Crystal	Space group	System	Method	Remark	Binding energy to the dislocation (positive = attractive) at a Fermi level 0.64 eV above the VBM [eV]	Binding energy to the dislocation (positive = attractive) at a Fermi level 2.23 eV above the VBM [eV]
carborundum (SiC)	F-43m, no. 216	interstitial sodium at the 90° Shockley partial with an silicon core, Burgers vector 1/6⟨112⟩, line along ⟨110⟩, glide plane (111), core structure: glide set, with the double-period reconstruction, one defect per 12.3 Å of line	HSE06 on r2SCAN geometries	the same calculation in r2SCAN missed its lab check in Si	3.17	3.17